Simulation summary

Q: What does HISS give for unsaturated Si bond on an Si atom bonded to one Ge, one O and one Si near the interface of HfO2/SiO2 on Si0.5Ge0.5(001) with the in-plane lattice constant of Si (0.4 Å into the Si0.5Ge0.5 from interface 4, the lower (001) face of Si0.5Ge0.5 against SiO2, total charge 0, reaction: among the atoms of Si• + HF, a step that breaks Hf-F and forms Si-F) (remark: one path at one site in one model; a more direct path may be much lower; not checked against measurements)?
A: The energy of the transition state with respect to the neutral dangling bond plus free HF is -0.19 eV.